HfO2, O primary knock-on atom (PKA), monoclinic baddeleyite structure, axes a < b < c, β = 99°, bonded to 3 Hf, 192-atom cell at 0 K, kicked about 3° off the line of one of its bonds, towards that neighbour, 3° from pointing at a bonded neighbour, 68° from the c axis, on a line that passes 0.1 Å from the Hf atom 2.0 Å ahead, one trajectory after a recoil of 35.7 eV by r2SCAN molecular dynamics (remark: the pseudopotentials are a few % off in the closest collision) → PKA kinetic energy at t = 311.65 fs 0.25 eV, PKA kinetic energy at t = 469.15 fs 0.04 eV, PKA kinetic energy at t = 701.64 fs 0.10 eV